DFT results

- α-cristobalite SiO2(101) surface with a single-silanol density of 4.9 nm⁻², reaction O-Si(nPr)Cl2* + H → O-SiCl2* + C3H8 (ligand's removal by a hydrogen atom; following O-H* + Si(nPr)Cl3 → O-Si(nPr)Cl2* + HCl; the grafted Si is bonded to one O of the surface), 1.63 nm² cell: RPBE//r2SCAN+rVV10 (remark: not checked against measurements) ΔE‡_rev, largest rise from a minimum to a saddle 1.88 eV